Crystal, Theory, Remark, Result
"Ge-Te-Se-As glass (29 at.% Te, 22 at.% Se and 7 at.% As, balance Ge)", r²SCAN+rVV10, a learned potential made the glass, harmonic vibrational heat capacity per unit mass at 500 K 0.273 J g⁻¹ K⁻¹; harmonic vibrational heat capacity per unit mass at 600 K 0.274 J g⁻¹ K⁻¹
"Fe-B-C glass (10 at.% B and 5 at.% C, balance Fe)", DFT (r2SCAN), a learned potential made the glass; some cells are partly ordered, harmonic vibrational heat capacity per unit mass at 100 K 0.238 J g⁻¹ K⁻¹; harmonic vibrational heat capacity per unit mass at 150 K 0.334 J g⁻¹ K⁻¹; harmonic vibrational heat capacity per unit mass at 200 K 0.390 J g⁻¹ K⁻¹; harmonic vibrational heat capacity per unit mass at 250 K 0.424 J g⁻¹ K⁻¹; harmonic vibrational heat capacity per unit mass at 300 K 0.445 J g⁻¹ K⁻¹; harmonic vibrational heat capacity per unit mass at 400 K 0.470 J g⁻¹ K⁻¹
Ti-Zn-Ta-O glass (cation ratio Ti:Zn:Ta = 76:17:7), r²SCAN+rVV10, a learned potential made the glass, harmonic vibrational heat capacity per unit mass at 100 K 0.221 J g⁻¹ K⁻¹; harmonic vibrational heat capacity per unit mass at 150 K 0.350 J g⁻¹ K⁻¹; harmonic vibrational heat capacity per unit mass at 200 K 0.453 J g⁻¹ K⁻¹; harmonic vibrational heat capacity per unit mass at 250 K 0.530 J g⁻¹ K⁻¹; harmonic vibrational heat capacity per unit mass at 300 K 0.587 J g⁻¹ K⁻¹; harmonic vibrational heat capacity per unit mass at 400 K 0.660 J g⁻¹ K⁻¹
Ti-Sc-Zr-O glass (cation ratio Ti:Sc:Zr = 85:10:5), r²SCAN+rVV10, a learned potential made the glass, harmonic vibrational heat capacity per unit mass at 500 K 0.800 J g⁻¹ K⁻¹; harmonic vibrational heat capacity per unit mass at 600 K 0.830 J g⁻¹ K⁻¹
silicon aluminum tellurium oxide glass (Si0.27Al0.21Te0.52O1.895), r²SCAN+rVV10, a learned potential made the glass, harmonic vibrational heat capacity per unit mass at 500 K 0.561 J g⁻¹ K⁻¹; harmonic vibrational heat capacity per unit mass at 600 K 0.586 J g⁻¹ K⁻¹
aluminum barium hafnium oxide glass (Al0.46Ba0.38Hf0.16O1.39), r²SCAN+rVV10, a learned potential made the glass, harmonic vibrational heat capacity per unit mass at 100 K 0.179 J g⁻¹ K⁻¹; harmonic vibrational heat capacity per unit mass at 150 K 0.251 J g⁻¹ K⁻¹; harmonic vibrational heat capacity per unit mass at 200 K 0.307 J g⁻¹ K⁻¹; harmonic vibrational heat capacity per unit mass at 250 K 0.351 J g⁻¹ K⁻¹; harmonic vibrational heat capacity per unit mass at 300 K 0.385 J g⁻¹ K⁻¹; harmonic vibrational heat capacity per unit mass at 400 K 0.429 J g⁻¹ K⁻¹
hafnium aluminum niobium oxide glass (Hf0.53Al0.39Nb0.08O1.845), r²SCAN+rVV10, a learned potential made the glass, harmonic vibrational heat capacity per unit mass at 500 K 0.434 J g⁻¹ K⁻¹; harmonic vibrational heat capacity per unit mass at 600 K 0.452 J g⁻¹ K⁻¹
zinc gallium tin tungsten oxide glass (Zn0.42Ga0.3Sn0.14W0.14O1.57), r²SCAN+rVV10, a learned potential made the glass, harmonic vibrational heat capacity per unit mass at 500 K 0.493 J g⁻¹ K⁻¹; harmonic vibrational heat capacity per unit mass at 600 K 0.510 J g⁻¹ K⁻¹
melt-quenched amorphous Ta2O5-ZrO2-Al2O3 (molar ratio 50.8:41.3:7.9), r²SCAN+rVV10, a learned potential made the glass, harmonic vibrational heat capacity per unit mass at 500 K 0.401 J g⁻¹ K⁻¹; harmonic vibrational heat capacity per unit mass at 600 K 0.416 J g⁻¹ K⁻¹
amorphous Ga45Sn35Zn20 oxide, r²SCAN+rVV10, a learned potential made the glass, harmonic vibrational heat capacity per unit mass at 500 K 0.515 J g⁻¹ K⁻¹; harmonic vibrational heat capacity per unit mass at 600 K 0.533 J g⁻¹ K⁻¹
Si20.4B15.4Al5.8O30.4N28.1 glass, r²SCAN+rVV10, a learned potential made the glass, harmonic vibrational heat capacity per unit mass at 100 K 0.222 J g⁻¹ K⁻¹; harmonic vibrational heat capacity per unit mass at 150 K 0.381 J g⁻¹ K⁻¹; harmonic vibrational heat capacity per unit mass at 200 K 0.526 J g⁻¹ K⁻¹; harmonic vibrational heat capacity per unit mass at 250 K 0.653 J g⁻¹ K⁻¹; harmonic vibrational heat capacity per unit mass at 300 K 0.763 J g⁻¹ K⁻¹; harmonic vibrational heat capacity per unit mass at 400 K 0.934 J g⁻¹ K⁻¹
"Si0.143B0.506N0.351:H glass (23 at.% H, ρ = 2.801 g/cm³)", r²SCAN+rVV10, a learned potential made the glass; the glass is under strong stress, harmonic vibrational heat capacity per unit mass at 100 K 0.142 J g⁻¹ K⁻¹; harmonic vibrational heat capacity per unit mass at 150 K 0.312 J g⁻¹ K⁻¹; harmonic vibrational heat capacity per unit mass at 200 K 0.501 J g⁻¹ K⁻¹; harmonic vibrational heat capacity per unit mass at 250 K 0.690 J g⁻¹ K⁻¹; harmonic vibrational heat capacity per unit mass at 300 K 0.867 J g⁻¹ K⁻¹; harmonic vibrational heat capacity per unit mass at 400 K 1.16 J g⁻¹ K⁻¹
amorphous B53Si47 oxide, r²SCAN+rVV10, a learned potential made the glass, harmonic vibrational heat capacity per unit mass at 100 K 0.302 J g⁻¹ K⁻¹; harmonic vibrational heat capacity per unit mass at 150 K 0.451 J g⁻¹ K⁻¹; harmonic vibrational heat capacity per unit mass at 200 K 0.582 J g⁻¹ K⁻¹; harmonic vibrational heat capacity per unit mass at 250 K 0.698 J g⁻¹ K⁻¹; harmonic vibrational heat capacity per unit mass at 300 K 0.798 J g⁻¹ K⁻¹; harmonic vibrational heat capacity per unit mass at 400 K 0.960 J g⁻¹ K⁻¹
magnesium hafnium zirconium oxide glass (Mg0.45Hf0.31Zr0.24O1.55), r²SCAN+rVV10, a learned potential made the glass, harmonic vibrational heat capacity per unit mass at 100 K 0.159 J g⁻¹ K⁻¹; harmonic vibrational heat capacity per unit mass at 150 K 0.253 J g⁻¹ K⁻¹; harmonic vibrational heat capacity per unit mass at 200 K 0.328 J g⁻¹ K⁻¹; harmonic vibrational heat capacity per unit mass at 250 K 0.384 J g⁻¹ K⁻¹; harmonic vibrational heat capacity per unit mass at 300 K 0.424 J g⁻¹ K⁻¹; harmonic vibrational heat capacity per unit mass at 400 K 0.475 J g⁻¹ K⁻¹
"Zr-B-La glass (19 at.% B and 14 at.% La, balance Zr)", DFT (r2SCAN), a learned potential made the glass, harmonic vibrational heat capacity per unit mass at 100 K 0.193 J g⁻¹ K⁻¹; harmonic vibrational heat capacity per unit mass at 150 K 0.232 J g⁻¹ K⁻¹; harmonic vibrational heat capacity per unit mass at 200 K 0.254 J g⁻¹ K⁻¹; harmonic vibrational heat capacity per unit mass at 250 K 0.268 J g⁻¹ K⁻¹; harmonic vibrational heat capacity per unit mass at 300 K 0.276 J g⁻¹ K⁻¹; harmonic vibrational heat capacity per unit mass at 400 K 0.286 J g⁻¹ K⁻¹
amorphous Hf93Si7 oxide, r²SCAN+rVV10, a learned potential made the glass, harmonic vibrational heat capacity per unit mass at 500 K 0.331 J g⁻¹ K⁻¹; harmonic vibrational heat capacity per unit mass at 600 K 0.343 J g⁻¹ K⁻¹
InTe4 glass, r²SCAN+rVV10, a learned potential made the glass, harmonic vibrational heat capacity per unit mass at 500 K 0.198 J g⁻¹ K⁻¹; harmonic vibrational heat capacity per unit mass at 600 K 0.198 J g⁻¹ K⁻¹
amorphous Si56La30Mg8K6 oxide, r²SCAN+rVV10, a learned potential made the glass, harmonic vibrational heat capacity per unit mass at 500 K 0.631 J g⁻¹ K⁻¹; harmonic vibrational heat capacity per unit mass at 600 K 0.662 J g⁻¹ K⁻¹
amorphous Fe67Ti19Zr14, DFT (r2SCAN), a learned potential made the glass; some cells are partly ordered, harmonic vibrational heat capacity per unit mass at 500 K 0.410 J g⁻¹ K⁻¹; harmonic vibrational heat capacity per unit mass at 600 K 0.413 J g⁻¹ K⁻¹
"Co-Si-B glass (20 at.% Si and 14 at.% B, balance Co)", DFT (r2SCAN), a learned potential made the glass, harmonic vibrational heat capacity per unit mass at 100 K 0.222 J g⁻¹ K⁻¹; harmonic vibrational heat capacity per unit mass at 150 K 0.327 J g⁻¹ K⁻¹; harmonic vibrational heat capacity per unit mass at 200 K 0.393 J g⁻¹ K⁻¹; harmonic vibrational heat capacity per unit mass at 250 K 0.434 J g⁻¹ K⁻¹; harmonic vibrational heat capacity per unit mass at 300 K 0.462 J g⁻¹ K⁻¹; harmonic vibrational heat capacity per unit mass at 400 K 0.493 J g⁻¹ K⁻¹
amorphous Si36Al35Y29 oxide, r²SCAN+rVV10, a learned potential made the glass, harmonic vibrational heat capacity per unit mass at 100 K 0.224 J g⁻¹ K⁻¹; harmonic vibrational heat capacity per unit mass at 150 K 0.353 J g⁻¹ K⁻¹; harmonic vibrational heat capacity per unit mass at 200 K 0.460 J g⁻¹ K⁻¹; harmonic vibrational heat capacity per unit mass at 250 K 0.545 J g⁻¹ K⁻¹; harmonic vibrational heat capacity per unit mass at 300 K 0.613 J g⁻¹ K⁻¹; harmonic vibrational heat capacity per unit mass at 400 K 0.710 J g⁻¹ K⁻¹
"Te-S-Ge glass (32 at.% S and 24 at.% Ge, balance Te)", r²SCAN+rVV10, a learned potential made the glass; the alloy has partly unmixed, harmonic vibrational heat capacity per unit mass at 100 K 0.198 J g⁻¹ K⁻¹; harmonic vibrational heat capacity per unit mass at 150 K 0.236 J g⁻¹ K⁻¹; harmonic vibrational heat capacity per unit mass at 200 K 0.257 J g⁻¹ K⁻¹; harmonic vibrational heat capacity per unit mass at 250 K 0.269 J g⁻¹ K⁻¹; harmonic vibrational heat capacity per unit mass at 300 K 0.277 J g⁻¹ K⁻¹; harmonic vibrational heat capacity per unit mass at 400 K 0.285 J g⁻¹ K⁻¹
"Te-Se-P glass (26 at.% Se and 10 at.% P, balance Te)", r²SCAN+rVV10, a learned potential made the glass, harmonic vibrational heat capacity per unit mass at 500 K 0.233 J g⁻¹ K⁻¹; harmonic vibrational heat capacity per unit mass at 600 K 0.234 J g⁻¹ K⁻¹
silicon lanthanum boron oxide glass (Si0.6La0.24B0.16O1.8), r²SCAN+rVV10, a learned potential made the glass, harmonic vibrational heat capacity per unit mass at 500 K 0.695 J g⁻¹ K⁻¹; harmonic vibrational heat capacity per unit mass at 600 K 0.737 J g⁻¹ K⁻¹
IGTO glass (Sn:In:Ga = 44:39:17), r²SCAN+rVV10, a learned potential made the glass, harmonic vibrational heat capacity per unit mass at 500 K 0.446 J g⁻¹ K⁻¹; harmonic vibrational heat capacity per unit mass at 600 K 0.460 J g⁻¹ K⁻¹
silicon yttrium boron oxide glass (Si0.7Y0.16B0.14O1.85), r²SCAN+rVV10, a learned potential made the glass, harmonic vibrational heat capacity per unit mass at 100 K 0.254 J g⁻¹ K⁻¹; harmonic vibrational heat capacity per unit mass at 150 K 0.386 J g⁻¹ K⁻¹; harmonic vibrational heat capacity per unit mass at 200 K 0.496 J g⁻¹ K⁻¹; harmonic vibrational heat capacity per unit mass at 250 K 0.588 J g⁻¹ K⁻¹; harmonic vibrational heat capacity per unit mass at 300 K 0.665 J g⁻¹ K⁻¹; harmonic vibrational heat capacity per unit mass at 400 K 0.783 J g⁻¹ K⁻¹
aluminum zirconium oxide glass (Al0.61Zr0.39O1.695), r²SCAN+rVV10, a learned potential made the glass, harmonic vibrational heat capacity per unit mass at 100 K 0.192 J g⁻¹ K⁻¹; harmonic vibrational heat capacity per unit mass at 150 K 0.323 J g⁻¹ K⁻¹; harmonic vibrational heat capacity per unit mass at 200 K 0.434 J g⁻¹ K⁻¹; harmonic vibrational heat capacity per unit mass at 250 K 0.521 J g⁻¹ K⁻¹; harmonic vibrational heat capacity per unit mass at 300 K 0.588 J g⁻¹ K⁻¹; harmonic vibrational heat capacity per unit mass at 400 K 0.677 J g⁻¹ K⁻¹
Si33.5B6Ca3.4O12.6N44.5 glass, r²SCAN+rVV10, a learned potential made the glass, harmonic vibrational heat capacity per unit mass at 100 K 0.187 J g⁻¹ K⁻¹; harmonic vibrational heat capacity per unit mass at 150 K 0.338 J g⁻¹ K⁻¹; harmonic vibrational heat capacity per unit mass at 200 K 0.477 J g⁻¹ K⁻¹; harmonic vibrational heat capacity per unit mass at 250 K 0.600 J g⁻¹ K⁻¹; harmonic vibrational heat capacity per unit mass at 300 K 0.705 J g⁻¹ K⁻¹; harmonic vibrational heat capacity per unit mass at 400 K 0.865 J g⁻¹ K⁻¹
(Zr0.72Si0.28)O2 glass, r²SCAN+rVV10, a learned potential made the glass, harmonic vibrational heat capacity per unit mass at 100 K 0.189 J g⁻¹ K⁻¹; harmonic vibrational heat capacity per unit mass at 150 K 0.299 J g⁻¹ K⁻¹; harmonic vibrational heat capacity per unit mass at 200 K 0.386 J g⁻¹ K⁻¹; harmonic vibrational heat capacity per unit mass at 250 K 0.453 J g⁻¹ K⁻¹; harmonic vibrational heat capacity per unit mass at 300 K 0.503 J g⁻¹ K⁻¹; harmonic vibrational heat capacity per unit mass at 400 K 0.571 J g⁻¹ K⁻¹
"Te-Ge-Si glass (32 at.% Ge and 29 at.% Si, balance Te)", r²SCAN+rVV10, a learned potential made the glass, harmonic vibrational heat capacity per unit mass at 500 K 0.298 J g⁻¹ K⁻¹; harmonic vibrational heat capacity per unit mass at 600 K 0.301 J g⁻¹ K⁻¹
Hf30.5Ba11.3O29.7N28.5 glass, r²SCAN+rVV10, a learned potential made the glass, harmonic vibrational heat capacity per unit mass at 500 K 0.287 J g⁻¹ K⁻¹; harmonic vibrational heat capacity per unit mass at 600 K 0.295 J g⁻¹ K⁻¹
"Se-In glass (19 at.% In, balance Se)", r²SCAN+rVV10, a learned potential made the glass, harmonic vibrational heat capacity per unit mass at 500 K 0.287 J g⁻¹ K⁻¹; harmonic vibrational heat capacity per unit mass at 600 K 0.288 J g⁻¹ K⁻¹